[PBEsol] MgCo2 (Fd-3m), spins parallel: magnetization M = 0.92 μ_B/atom
[optPBE-vdW] CrWMo2C2N2 (P-3m1): calculated band gap = 0.00 eV
[HSE06] ScPbIO6 (No. 149), lattice fixed to that of GaPbIO6: calculated smallest direct gap = 3.647 eV
[HSE06] GaScAl2N4 (No. 119): calculated smallest direct gap = 3.280 eV
[GFN1-xTB (tight binding)] Pb4GeSe3Te2 (No. 166) (remark: without LO-TO splitting): highest-frequency Γ mode without LO–TO splitting = 183 cm⁻¹
[MACE-MPA-0 (machine-learned potential)] AgCuAlInTe4 (No. 82): C44 = 21.30 GPa, Poisson's ratio from the Hill-averaged bulk and shear moduli = 0.337, longitudinal wave velocity of the polycrystalline aggregate = 3.391 km s⁻¹, polycrystalline transverse sound velocity = 1.683 km s⁻¹, elastic Debye temperature θD = 178.2 K
[PBE] Fe2Rh3Au2P (No. 55): formation energy from the elements = -0.03 eV atom⁻¹
[HSE06] InGa5Al2As8 (No. 5), at p = 1.5 GPa: conduction-band effective mass = 0.09 m_e